Simulation summary

Within PBEsol, D022 VAl₃ is found to have a Fermi velocity averaged over the Fermi surface of 2.090 10⁵ m/s.
CoAl3 (Pm-3m) was studied in PBE (remark: doubtful), where its Fermi velocity averaged over the Fermi surface equals 5.446 10⁵ m/s.
MgLu (P6̄m2) was studied in PBEsol, where its Fermi velocity averaged over the Fermi surface equals 3.333 10⁵ m/s.
InBi (P4/nmm) was studied in revPBE, where its Fermi velocity averaged over the Fermi surface equals 6.728 10⁵ m/s.
ordered Hf₀.₅Zr₀.₅N (P6̄m2) was studied in PBEsol (remark: doubtful), where its Fermi velocity averaged over the Fermi surface equals 5.716 10⁵ m/s.
anti-CdI2-type Ta₂C was studied in r2SCAN (remark: doubtful), where its Fermi velocity averaged over the Fermi surface equals 4.548 10⁵ m/s.
Within PBE, InAlNSb (R3m) (remark: doubtful) is found to have a Fermi velocity averaged over the Fermi surface of 4.350 10⁵ m/s.
HgZnBiBr (P3m1) was studied in PBE (remark: doubtful), where its Fermi velocity averaged over the Fermi surface equals 3.420 10⁵ m/s.
MoSiC₂ (P3m1) was studied in PW91, where its Fermi velocity averaged over the Fermi surface equals 3.570 10⁵ m/s.
ordered In₀.₅Ga₀.₅Bi (P4̄m2) was studied in PBE+D4, where its Fermi velocity averaged over the Fermi surface equals 6.755 10⁵ m/s.
IrAl3 (R-3m) was studied in LDA (remark: doubtful), where its Fermi velocity averaged over the Fermi surface equals 6.335 10⁵ m/s.
Within PBEsol, AgCuAl2 (P4mm) (remark: doubtful) is found to have a Fermi velocity averaged over the Fermi surface of 7.711 10⁵ m/s.